Computed values

According to PET-OMat-S (machine-learned potential), VCoSi (F$\bar{4}$3m) (remark: without LO-TO splitting) has a maximum zone-center phonon frequency (no LO-TO splitting) of 356 cm-1.
At the SevenNet-0+D3(BJ) (machine-learned potential) level, HfPtS4 (P-3m1) (remark: without LO-TO splitting) shows a maximum zone-center phonon frequency (no LO-TO splitting) of 344 cm-1.
According to r2SCAN, Na$_{3}$TaS$_{2}$Se$_{2}$ (Fmm2) (remark: without LO-TO splitting) has a maximum zone-center phonon frequency (no LO-TO splitting) of 433 cm-1.
At the r2SCAN level, Ga2Al4P5As (P3m1) (remark: without LO-TO splitting) shows a maximum zone-center phonon frequency (no LO-TO splitting) of 477 cm-1.
According to r2SCAN, CuGeBi (F-43m) (remark: without LO-TO splitting) has a maximum zone-center phonon frequency (no LO-TO splitting) of 122 cm-1.
According to HISS, Pd$_{2}$PtSn (P4/mmm) (-4.5% biaxial strain in the (001) plane, other dimensions held) (remark: without LO-TO splitting) has a maximum zone-center phonon frequency (no LO-TO splitting) of 261 cm-1.
At the r2SCAN level, CsRbZn2Bi2 (P4mm) (remark: without LO-TO splitting) shows a maximum zone-center phonon frequency (no LO-TO splitting) of 150 cm-1.
At the rev-vdW-DF2 level, Sr2MgS3 (P-3m1) (remark: without LO-TO splitting) shows a maximum zone-center phonon frequency (no LO-TO splitting) of 311 cm-1.
According to LDA, In4Ni4BiSb3 (P-43m) (remark: without LO-TO splitting) has a maximum zone-center phonon frequency (no LO-TO splitting) of 195 cm-1.
According to PET-MAD-S 1.6 (machine-learned potential), MgAu$_{2}$ZnGa (P3m1) (remark: without LO-TO splitting) has a maximum zone-center phonon frequency (no LO-TO splitting) of 274 cm-1.
At the PET-OMat-S (machine-learned potential) level, BaSrCu$_{4}$ (Immm) (remark: without LO-TO splitting) shows a maximum zone-center phonon frequency (no LO-TO splitting) of 170 cm-1.
At the PET-OMat-S (machine-learned potential) level, ZrTa$_{2}$Rh$_{9}$ (P$\bar{3}$m1) (-1% uniaxial strain along [11-20]) (remark: without LO-TO splitting) shows a maximum zone-center phonon frequency (no LO-TO splitting) of 242 cm-1.
According to PBEsol, RuCoPbO$_{6}$ (P312) (at 8 GPa) (remark: doubtful; without LO-TO splitting) has a maximum zone-center phonon frequency (no LO-TO splitting) of 671 cm-1.
According to HSEsol, tin triphosphide (Pmm2) (remark: without LO-TO splitting) has a maximum zone-center phonon frequency (no LO-TO splitting) of 383 cm-1.
According to HSE06, Sr$_{6}$Ca$_{2}$N$_{4}$Se (R3m) (+0.8% biaxial strain in the (0001) plane) (remark: without LO-TO splitting) has a maximum zone-center phonon frequency (no LO-TO splitting) of 436 cm-1.
At the PBEsol level, Sn4Te3Se (C2) (remark: without LO-TO splitting) shows a maximum zone-center phonon frequency (no LO-TO splitting) of 108 cm-1.